Computed values

Compound; Space group; System; Functional; Remark; Formation energy [eV]
disilicon tritelluride; -; neutral Te antisite on the Si site (4-fold site) in a sheet, 30-atom cell, Si-rich; r2SCAN meta-GGA; doubtful; 1.36
PtSbAs; No. 198; neutral As antisite on the Pt site, 48-atom cell, from the pure elements; PET-OMAD-S+D3(BJ) (machine-learned potential); -; 2.35
Ga₄In₄P₇As; No. 1; neutral P vacancy (site 3 of 7), 32-atom cell, from the pure elements; HSE06 hybrid DFT; doubtful: it includes the strain energy of another functional's geometry; 2.49
ZnHgTe₂; No. 33; neutral Te vacancy (site 1 of 2), 32-atom cell, from the pure elements; HSE06 hybrid DFT; doubtful: it includes the strain energy of another functional's geometry; 1.93
Al₂Zr₈C₃N₃; No. 164; neutral N vacancy (site 1 of 2), 48-atom cell, from the pure elements; r2SCAN+rVV10+SOC; doubtful: it includes the strain energy of another functional's geometry; 3.83
Mo₂AsS₂; No. 2; neutral As vacancy, 30-atom cell, from the pure elements; DFT-LDA; doubtful: it includes the strain energy of another functional's geometry; 2.22
gallium(III) antimonide; No. 136; neutral Ga antisite on the Sb site, 32-atom cell, Ga-rich; HSE06 hybrid DFT; doubtful: it includes the strain energy of another functional's geometry; 1.37
Ga₃RuSc₃Ge₂; No. 157; neutral Ga antisite on the Ge site, 54-atom cell, from the pure elements; SevenNet-0 (machine-learned potential); -; 0.40
YbSi₃; No. 139; neutral B interstitial, 64-atom cell, Yb-rich; HSE06 hybrid DFT; doubtful: it includes the strain energy of another functional's geometry; 1.90
Mo2SSe3; Pmm2; neutral Mo vacancy (site 4 of 4), 48-atom cell, from the pure elements; DFT-LDA; doubtful: it includes the strain energy of another functional's geometry; 6.25
Ba2Al3; P-1; neutral Al vacancy (site 2 of 2), 30-atom cell, Ba-rich; DFT (PBEsol); -; 0.41
ZrY₅Sb₆; No. 12; neutral native Y interstitial, 36-atom cell, from the pure elements; r2SCAN+SOC; doubtful: it includes the strain energy of another functional's geometry; 2.99
Hg₇SeTe₆; No. 8; neutral Te vacancy (site 1 of 6), 42-atom cell, from the pure elements; DFT (PBEsol); -; 1.63
BaHSI; No. 186; neutral S vacancy, 32-atom cell, from the pure elements; DFT (PBEsol); -; 2.15
NbTi2Si2C5; P3m1; neutral Nb interstitial, 30-atom cell, from the pure elements; vdW-DF2; doubtful: it includes the strain energy of another functional's geometry; 0.85
Pd₉PtNb₂; No. 123; neutral Pt antisite on the Pd site (site 3 of 4), 24-atom cell, from the pure elements; MACE-MPA-0 (machine-learned potential); -; -0.41
Pd3Zn2O8; C2/m; neutral Pd interstitial, 26-atom cell, from the pure elements; MACE-MPA-0+D3(BJ) (machine-learned potential); -; 1.34
Ga₅InSc₆; No. 71; neutral Sc antisite on the Ga site (site 1 of 3), 24-atom cell, from the pure elements; PET-OMat-S (machine-learned potential); -; 0.73
InGaSSe; Pmn21; neutral Ga-on-In antisite, 32-atom cell, from the pure elements; DFT-LDA; doubtful: it includes the strain energy of another functional's geometry; 0.10
MgCd3Zn2Se6; P3m1; neutral Zn-on-Cd antisite (site 1 of 3), 48-atom cell, from the pure elements; DFT (PBEsol); -; -0.19
neptunium hexaboride; No. 123; neutral B vacancy (site 2 of 2), 28-atom cell, B-rich; DFT (PBEsol); -; 1.45
Al₄Zn₃La₂Mg; No. 115; neutral Zn vacancy (4-fold site), 30-atom cell, from the pure elements; HSE06 hybrid DFT; doubtful: it includes the strain energy of another functional's geometry; 2.37
In₂Pd₃S₂; No. 166; neutral In vacancy (6-fold site), 28-atom cell, from the pure elements; r2SCAN meta-GGA; -; 1.53
YK₂SbS₄; No. 10; neutral S vacancy (next to 2 Sb and 1 Y), 32-atom cell, from the pure elements; WC; doubtful: it includes the strain energy of another functional's geometry; 2.99
Al₂Zr₆P; No. 157; neutral Zr antisite on the Al site, 54-atom cell, from the pure elements; r2SCAN+SOC; doubtful: it includes the strain energy of another functional's geometry; 1.68
ZnPd₆Zr; No. 123; neutral Zr vacancy, 32-atom cell, from the pure elements; HSE06 hybrid DFT; doubtful: it includes the strain energy of another functional's geometry; 5.88
RhWNb₁₄; No. 65; neutral Nb vacancy (site 4 of 6), 32-atom cell, from the pure elements; r2SCAN+SOC; doubtful: it includes the strain energy of another functional's geometry; 3.43
PbReF6; R-3; neutral Re interstitial, 32-atom cell, from the pure elements; DFT (PBEsol); -; 3.65
GaAsS₃Se; No. 1; neutral He interstitial, 36-atom cell, from the pure elements; AM05; doubtful: it includes the strain energy of another functional's geometry; 0.60
Zr₁₂HfMg₃; No. 123; neutral Zr vacancy (site 4 of 5), 32-atom cell, from the pure elements; HSE06 hybrid DFT; doubtful: it includes the strain energy of another functional's geometry; 2.53
Zn₅Se₂Te₃; No. 44; neutral Zn vacancy (next to 3 Se and 1 Te), 30-atom cell, from the pure elements; r2SCAN meta-GGA; doubtful; 2.92
Mo₃TiC₂N₂; No. 156; neutral Ti antisite on the Mo site (site 1 of 3), 32-atom cell, from the pure elements; DFT (PBEsol); -; -0.92